Computed values

We ran PBE on the (001) surface of Ru2Ni2Cu (C2/m) (16.1 Å film) (remark: doubtful: it includes the strain energy of another functional's geometry) and found that its surface energy γ is 3.0 J/m2.
When neutral V_O (next to 2 Hf and 1 Zr) in HfZrO4 (P2_1/c, no. 14) (36-atom cell, from the pure elements) is calculated with LDA, the E_f is 7.5 eV.
We ran PBEsol on the (010) SnGe surface (Imm2, no. 44) (21.5 Å film, hydrogen-capped) and found that its E_vac − E_F is 4.5 eV.
When the (10-10) AgLiCl2 surface (R-3m, no. 166) (8.6 Å film) is calculated with PBE, the ionization potential is 5.9 eV.
When SnSiGe2 (P-4m2, no. 115) is calculated with PET-MAD-S 1.6 (machine-learned potential), the atomic volume is 25 Å^3/atom.
When neutral V_Na (11-fold site) in Na6PBi (P-6m2, no. 187) (24-atom cell) is calculated with PBEsol, the average outward displacement of the defect's nearest neighbors is -0.105 angstrom and the largest atomic shift in the host crystal is 0.505 angstrom.
We ran LAK on a sheet of AlBN2 and found that its ionization potential is 5.5 eV.
We ran PBEsol on Ca_Cs in Cs2SeBr6 (Fm-3m, no. 225) (1 in 8) (remark: doubtful) and found that its substitution energy is -0.3 eV.
We ran HSE06@PBE on the (001) GeSiO4 surface (P2_1, no. 4) (21.4 Å film) and found that its computed energy gap is 4.5 eV.
When a two-dimensional (2D) nanosheet of W2MoS3Se3 (Cm, no. 8) (2 layers) is calculated with rev-vdW-DF2, the computed minimum direct band gap is 1.403 eV.
We ran r2SCAN on the (100) MoSi2-type Hf2Cu surface (I4/mmm, no. 139) (7.8 Å film) and found that its E_vac − E_F is 3.4 eV.
We ran r2SCAN on Sr2Ni2SiGe (Pmm2, no. 25) (remark: doubtful: it includes the strain energy of another functional's geometry) and found that its formation energy is -0.4 eV per atom.
We ran LDA on the (11-20) GaAlNP surface (P3m1, no. 156) (10.6 Å film) and found that its ionization potential is 5.2 eV.
When the (11-20) GaAl3N3P surface (P3m1, no. 156) (8.3 Å film) is calculated with PET-OMAD-S (machine-learned potential), the surface energy γ is 1.1 J/m2.
When HfSnS4 (Imma) is calculated with PBEsol, the harmonic mean of the directional hole effective masses is 0.322 m₀.
We ran PW91 on the (110) surface of Ga2Cu (Fm-3m) (10.2 Å film) and found that its electronic density of states near the Fermi level (within about 0.2 eV) is 0.343 states/eV per atom.